First-principles data

low-cristobalite SiO₂(101) (single-silanol coverage: 4.9 nm⁻²), band of the O-H stretch of weakly hydrogen-bonded OH bonded to Si (the highest in wavenumber of 3 such; one mode per cell) at the reacting site after the step O-H* + HfI4 → O-HfI3* + HI, 1.6 nm² surface cell | rev-vdW-DF2 (remark: not checked against measurements; the product may have lower forms) | infrared band strength per cell for out-of-plane polarisation: 1.9 km/mol